DFT results

Crystal & Symmetry & Case & Theory & Calculated band gap [eV] \\
\hline
fluorite-type PtSn$_{2}$ & Fm-3m & +1.5% equibiaxial strain in (111) & HISS+SOC & 0.00 \\
In3Ga5Sb5As3 & Pmm2 & +1% biaxial strain in the (100) plane & DFT-HSE06 & 0.15 \\